According to vdW-DF-C09, monoclinic Cd1 Mg2 S2 Se2 Zn1 (Cm) (remark: doubtful) has a hole mass (harmonic mean over directions) of 0.532 m_e.

At the rVV10 level, Ge2TeS2Se (Cm) shows a hole mass (harmonic mean over directions) of 1.377 m_e, a highest zone-centre vibration of the computed cell of 373.9 cm⁻¹ and an energy of mixing from Ge2S3Se and Ge2Te3Se in the Cm structure of 19.87 meV/atom.

At the r2SCAN+rVV10 level, BaSrZr2O6 (P-6m2) shows a hole mass (harmonic mean over directions) of 1.882 m_e.

At the DFT-LDA level, NaCdCl3 (Pm-3m) shows a hole mass (harmonic mean over directions) of 0.505 m_e.

According to rVV10, tetragonal H4 N1 Na1 S4 W1 (I-4) has a hole mass (harmonic mean over directions) of 1.238 m_e.

At the DFT-LDA level, triclinic Ga2 Se2 Te2 Zn1 (P1) shows a hole mass (harmonic mean over directions) of 0.215 m_e.

According to TASK, monoclinic Au2 Ga2 S1 Se3 (Cm) has a hole mass (harmonic mean over directions) of 0.518 m_e.

According to DFT (PBEsol), rhombohedral As1 Cs5 Cu1 Sb1 (R3m) has a hole mass (harmonic mean over directions) of 0.751 m_e, a shear modulus (Hill average) of 5.33 GPa, a Young's modulus (Hill average) of 14.36 GPa, a highest zone-centre vibration of the computed cell of 262.2 cm⁻¹, an energy of mixing from Cs5CuSb2 and Cs5CuAs2 in the R-3m structure of 0.198 meV/atom and a Poisson's ratio (Hill average) of 0.346.